Simulation summary

With LAK on r2SCAN geometries, we obtain for an O atom (bonded to 1 Ga and 2 Zn; 3.70 Å from the defect) at interstitial H (charge -1; as a hydroxyl; nearest metals Ga at 2.4 Å, Zn at 2.5 Å, Zn at 2.9 Å, Zn at 2.9 Å and Ga at 3.1 Å) in a-InGaZnO4 model prepared by cooling at 3 K/ps (remark: such values missed their lab check; a learned potential made the glass; metals trap two of the electrons, and in HSE06 such forms are almost never as stable as charge +1) a quadrupole coupling C_Q of ¹⁷O of 3.23 MHz.
Calculations on an O atom (bonded to 4 In; 3.58 Å from the defect) at an O vacancy holding one H (charge +1; as H on metal; the missing O was bonded to 2 In and 2 Zn; nearest metals Zn at 2.0 Å, In at 2.1 Å, In at 2.4 Å, Zn at 2.6 Å and Zn at 3.1 Å) in amorphous indium gallium zinc oxide with an atomic ratio of In:Ga:Zn = 3:1:1 with r2SCAN meta-GGA (remark: such values missed their lab check; a learned potential made the glass) yield a quadrupole coupling C_Q of ¹⁷O of 1.85 MHz and a field-gradient asymmetry η of 0.38.
With LAK on r2SCAN geometries, we obtain for an O atom (bonded to 3 In and 1 Zn; 2.95 Å from the defect) at interstitial H (charge -1; as H on metal; nearest metals In at 1.8 Å, Zn at 2.3 Å, In at 2.8 Å, Zn at 3.0 Å and Zn at 3.1 Å) in amorphous In-Ga-Zn oxide (In:Ga:Zn = 4:2:3) (remark: such values missed their lab check; a learned potential made the glass; usually not the lowest form at this charge) a quadrupole coupling C_Q of ¹⁷O of -2.25 MHz.
Calculations on an O atom (bonded to 2 In and 1 Zn at 2.04 to 2.11 Å) in indium zinc oxide (amorphous, 1 In per 1 Zn) (quenched, defect-free, sample ID 3) with r2SCAN meta-GGA (remark: such values missed their lab check; a learned potential made the glass) yield a quadrupole coupling C_Q of ¹⁷O of 3.65 MHz and a field-gradient asymmetry η of 0.72.
Calculations on an O atom (bonded to 1 In and 3 Zn; 3.79 Å from the defect) at an O vacancy holding one H (charge +1; as H on metal; the missing O was bonded to 1 In, 1 Ga and 2 Zn; nearest metals Zn at 1.9 Å, Ga at 1.9 Å, In at 2.2 Å, Zn at 2.4 Å and In at 3.4 Å) in amorphous In-Ga-Zn oxide (In:Ga:Zn = 1:1:2) with HSE06 on r2SCAN geometries (remark: such values missed their lab check; a learned potential made the glass; the sign means little, as η is near 1) yield a quadrupole coupling C_Q of ¹⁷O of -2.88 MHz.
Calculations on an O atom (bonded to 1 In, 1 Ga and 1 Zn at 1.84 to 2.15 Å) in amorphous indium gallium zinc oxide with an atomic ratio of In:Ga:Zn = 4:1:1 (quenched, defect-free, sample ID 4) with r2SCAN with semicore states (remark: such values missed their lab check; a learned potential made the glass) yield a quadrupole coupling C_Q of ¹⁷O of 6.26 MHz.
With HSE06 on r2SCAN geometries, we obtain for an O atom (bonded to 3 In and 1 Zn; 2.80 Å from the defect) at an O vacancy holding one H (charge +1; as H on metal; the missing O was bonded to 2 In and 1 Zn; nearest metals Zn at 1.8 Å, In at 2.0 Å, In at 2.3 Å, In at 3.3 Å and Zn at 3.5 Å) in amorphous indium gallium zinc oxide with an atomic ratio of In:Ga:Zn = 2:1:3 (remark: such values missed their lab check; a learned potential made the glass) a quadrupole coupling C_Q of ¹⁷O of 1.92 MHz.
Calculations on an O atom (bonded to 1 In, 1 Ga and 1 Zn at 1.85 to 2.16 Å) in amorphous indium gallium zinc oxide with an atomic ratio of In:Ga:Zn = 2:1:1 (quenched, defect-free, sample ID 2) with LAK on r2SCAN geometries (remark: such values missed their lab check; a learned potential made the glass) yield a quadrupole coupling C_Q of ¹⁷O of 4.56 MHz.
With r2SCAN meta-GGA, we obtain for an O atom (bonded to 3 Ga; 1.85 Å from the defect) at an O vacancy (charge +2; the missing O was bonded to 3 Ga; nearest metals Ga at 2.0 Å, Ga at 2.1 Å, Ga at 2.2 Å, Ga at 2.9 Å and Ga at 3.5 Å) in amorphous indium gallium zinc oxide with an atomic ratio of In:Ga:Zn = 1:4:1 (remark: such values missed their lab check; a learned potential made the glass; includes a lasting rearrangement of the glass) a quadrupole coupling C_Q of ¹⁷O of 5.59 MHz and a field-gradient asymmetry η of 0.40.
Calculations on an O atom (bonded to 3 Ga; 2.95 Å from the defect) at an O vacancy holding two H (charge +2; as one H on metal and a hydroxyl; the missing O was bonded to 3 Ga; nearest metals Ga at 1.8 Å, Ga at 1.8 Å, Ga at 2.6 Å, Ga at 3.1 Å and Ga at 3.5 Å) in Ga2O3 with an amorphous structure with HSE06 on r2SCAN geometries (remark: such values missed their lab check; a learned potential made the glass) yield a quadrupole coupling C_Q of ¹⁷O of 5.15 MHz.
With r2SCAN meta-GGA, we obtain for an O atom (neighbours Ga at 1.90 Å (which has 4 O), Zn at 1.94 Å (4 O), Zn at 1.98 Å (3 O), Zn at 2.05 Å (3 O); 3.17 Å from the defect) at an O vacancy (charge 0; the missing O was bonded to 4 Zn; nearest metals Zn at 1.5 Å, Zn at 1.8 Å, Zn at 1.9 Å, Zn at 3.2 Å and Zn at 3.3 Å) in amorphous indium gallium zinc oxide with an atomic ratio of In:Ga:Zn = 1:1:4 (remark: such values missed their lab check; a learned potential made the glass; the sign means little, as η is near 1) a quadrupole coupling C_Q of ¹⁷O of -2.12 MHz and a field-gradient asymmetry η of 0.90.
Calculations on an O atom (bonded to 4 Zn; 3.04 Å from the defect) at interstitial H (charge +1; as a hydroxyl; nearest metals Zn at 2.5 Å, In at 2.5 Å, Zn at 2.8 Å, In at 2.8 Å and Zn at 2.8 Å) in amorphous indium gallium zinc oxide with an atomic ratio of In:Ga:Zn = 1:3:6 with LAK on r2SCAN geometries (remark: such values missed their lab check; a learned potential made the glass) yield a quadrupole coupling C_Q of ¹⁷O of 1.70 MHz.
Calculations on an O atom (bonded to 3 In and 1 Zn at 2.03 to 2.21 Å) in amorphous In-Zn oxide (In:Zn = 5:1) (defect-free, quenched sample 2) with HSE06 on r2SCAN geometries (remark: such values missed their lab check; a learned potential made the glass) yield a quadrupole coupling C_Q of ¹⁷O of -1.76 MHz.